* Ti2PdIn (P4/mmm, No. 123): r2SCAN reflectivity (450 nm) 48 %, reflectivity (550 nm) 49 %, reflectivity (633 nm) 50 %, reflectivity (650 nm) 51 %